## a-SiO2 with F at an areal density of 4.1 × 10¹⁴ cm⁻², etch step (*O)SiF3 + COF2(g) → *OCOF + SiF4(g) (COF2 breaking the last Si-O back bond; once the site has reacted with 1 HF), surface Si with pre-reaction bonds to F of 1.56, 1.57 and 1.57 Å and to O of 1.61 Å, of which the 1.61 Å one breaks, lateral cell area 1.45 nm²
transition-state theory on RPBE//r²SCAN+rVV10 results
remark: r2SCAN+rVV10 missed its lab check on barriers; one patch of a glass that a learned potential made; one site of one small amorphous model; the surface is metastable, as it has a lower form
log10 of the elementary-step rate per free surface site in s⁻¹ from the gas at p = 1 Torr and T = 25 °C: -34.8
log10 of the elementary-step rate per free surface site in s⁻¹ from the gas at p = 1 Torr and T = 250 °C: -19.8
log10 of the elementary-step rate per free surface site in s⁻¹ from the gas at p = 1 Torr and T = 600 °C: -11.7